Computed values

## ordered In₀.₈Ga₀.₂P₀.₈As₀.₂ (space group Imm2), (010) slab, thickness t = 8.2 Å
DFT-PBEsol results
ionization energy: 5.10 eV

## MoScO₄F (space group C2/m), (001) slab, thickness t = 14.8 Å
DFT-HSE06 results
ionization energy: 10.13 eV

## Pb2SSe (space group P4/nmm), (101) surface, 12.3 Å film
DFT-HSE06 results
ionization energy: 4.88 eV

## KCuS (potassium copper sulfide) (space group Pnma), (001) slab, thickness t = 6.2 Å
HISS results
ionization energy: 4.47 eV